compound, space group, system, method, remark, result
"a-InGaZnO4 (low density, 5.53 g/cc)", -, "O atom (bonded to 1 In, 1 Ga and 2 Zn at 1.87 to 2.48 Å), quenched, defect-free, sample ID 2", r²SCAN with semicore states, such values missed their lab check; a learned potential made the glass, ¹⁷O quadrupolar coupling constant C_Q 3.31 MHz
gas-phase dissociative ionization e⁻ + TeMe(NCO) → TeMe + NCO⁺ + 2 e⁻, -, -, PBE0-D3(BJ)//ωB97X-D3(BJ), not checked against measurements, 0 K thermochemical limit for the reaction 14.29 eV
cubic La3Ga, "Pm-3m, no. 221", r2SCAN-relaxed structure, DFT-r2SCAN, the lattice has imaginary phonons at 295 K in one or more functionals, ⟨vF⟩ 4.04 ×10⁵ m/s
cubic BAs, -, "Cu_i center, defect charge +1, carrier-phonon scattering not included", r²SCAN + T-matrix and Boltzmann transport, this method missed its lab check on dopants that give free carriers, "κph (T = 300 K, n_def = 1 × 10¹⁷ cm⁻³) 1430 W m-1 K-1; lattice thermal conductivity κL (300 K, 1e18 defects/cm³) 1240 W m-1 K-1; phononic thermal conductivity at 300 K with 1 × 10¹⁹ defects per cubic centimetre 599 W m-1 K-1; κ_latt(300 K) at a defect concentration of 1×10²⁰ cm⁻³ 161 W m-1 K-1; lattice thermal conductivity κL (300 K, 1e21 defects/cm³) 54.7 W m-1 K-1"